According to B3LYP-D4/C-PCM with 12 explicit outer waters, [IrCl5(H2O)]²⁻ dissolved in water (S = 0 state in an octahedral environment) has a mean bond length ⟨Ir–Cl⟩ of 2.400 Å, a ⟨r(Ir–OH2)⟩ of 2.104 Å, a count of donated hydrogen bonds to outer-sphere water of 2 and a number of H-bonds accepted from outer-shell waters of 9. According to r²SCAN+rVV10, the etch step *W + *F → WF(g) (the W is an adatom, and takes F from the terrace) on W(110) + 0.9 F nm⁻² (terrace) (lateral cell area of 1.13 nm²) (remark: not checked against measurements; a higher saddle may lie on the way; the open-shell product is less sure; the saddle may be that of another motion) has an effective activation energy Ea,eff (largest uphill climb from any state to a later one, desorption included) of 6.56 eV. At the HSE06 on r²SCAN geometries level, a Zn atom (bonded to 4 O; 3.91 Å from the defect) at an O vacancy holding one H (charge +1; as H on metal; the missing O was bonded to 1 Ga and 2 Zn; nearest metals Ga at 1.7 Å, Zn at 2.2 Å, Zn at 2.3 Å, Ga at 3.2 Å and Ga at 3.4 Å) in a-InGaZnO4 (remark: such values missed their lab check; a learned potential made the glass) shows a C_Q (e²qQ/h) of ⁶⁷Zn of 17.0 MHz. At the ωB97X-D3(BJ) level, gaseous SnH3Me⁺ (doublet, cation of: trihydrido(methyl)tin) shows a ZPE of 1.460 eV, a lowest harmonic vibrational wavenumber of 98 cm^-1 and a highest ν_harm of 3257 cm^-1. According to r²SCAN+rVV10, the band of the Si-H stretch of SiH bonded to three Si (one mode per cell) at the reacting site before the step Si-H* + Hf(NEtMe)4 → Si-NEtMe* + HfH(NEtMe)3 on H-passivated Si(100)-2×1 surface made up of H–Si–Si–H dimers (lateral cell size 1.2 nm²) has a harmonic vibrational wavenumber ν̃ of 2156 cm^-1, an anharmonic vibrational frequency in the Morse approximation of 2075 cm^-1 and a harmonic frequency of the deuterated isotopologue (D replacing H) of 1551 cm^-1. According to PBEsol ΔSCF on r²SCAN+rVV10 geometries, a surface Ni atom (bonded to H and 4 Si; 0.1 Å above the adsorbate-free surface's top heavy atom) beside intact adsorbed SiH3Cl on bare NiSi(010), in the setting Pnma, whose b is the shortest axis (coverage 0.89 per nm²) (remark: its lab check passed, but had no case like this; the thin slab distorts; the surface is metastable, as it has a lower form; partly dissociated, with a bond stretched by over 18%; at best metastable, as a reacted form is lower) has a Ni 2p3/2 chemical shift referenced to the substrate's own Ni 2p3/2 line of -0.78 eV. According to rev-vdW-DF2//r²SCAN+rVV10, the reaction Mo(NMe2)4 → Mo(NMe2)3* + NMe2* (with further changes of bonds; Mo(NMe2)4 = tetrakis(dimethylamido)molybdenum) on hydroxylated m-ZrO2(-111) with 4.5 × 10¹⁴ bridging OH/cm² (lateral cell area: 1.33 nm²) (remark: r2SCAN+rVV10 missed its lab check on barriers; a lower path may exist; its electronic state is in doubt) has an apparent barrier (transition state vs. separated reactants) of 0.07 eV. At the HSE06 level, a regular Si-O bond near the interface of SiO2 on the polar faces of 4H-SiC (0.1 Å into the amorphous SiO2 from interface 1, the Si face, (0001), of 4H-SiC against SiO2, total charge 0, reaction: Si-O + H2O → Si-OH + H-O) (remark: one path at one site in one model; the bonds that change differ from those named; not checked against measurements) shows a forward reaction barrier of 5.14 eV, a reverse activation energy of 0.18 eV and an EFS − EIS of 4.97 eV.